Computed values

- a free-standing (101) film of 5 cation layers cut from tetragonal (P42/nmc) HfO2, indexed on a 3.6 × 3.6 × 5.2 Å cell, with 1 NH3 taken up on each face per 45 Å² cell: r²SCAN+rVV10 (remark: not checked against measurements; it may have no barrier to the lower form; only metastable) interlayer relaxation between cation layers 1 and 2 relative to the bulk (numbered from the surface, averaged over both faces) -0.7 %, interlayer relaxation between cation layers 2 and 3 relative to the bulk (numbered from the surface, averaged over both faces) 0.0 %